crystal & space group & system & functional & remark & A_iso(¹⁷⁷Hf) [MHz] & dipolar ¹⁷⁷Hf hyperfine coupling constant T (A∥ = a_iso + 2T) [MHz] \\
\hline
monoclinic HfO2 & P21/c & Ti on Hf's site next to interstitial N, charge +2, spin 1/2, about C1 symmetry, nucleus: Hf with 7 O at 2.03 to 2.29 Å and 1 N at 2.93 Å, 2.93 Å from the atom with the most spin & r²SCAN on HSE06 geometries & the isotropic part lacks core polarization & 21.0 & 1.42 \\
hafnium zirconate (HfZrO₄) & Pc, #7 & hafnium-site yttrium (Y_Hf), polar orthorhombic phase, Hf and Zr in alternate (001) planes, charge +1, spin 1, about C1 symmetry, nucleus: Hf with 7 O at 2.01 to 2.20 Å, 2.2 Å from the atom with the most spin & r²SCAN on HSE06 geometries & a lower, rearranged state exists; the defect's images may have set the spin's place; the isotropic part lacks core polarization & -13.8 & -0.34 \\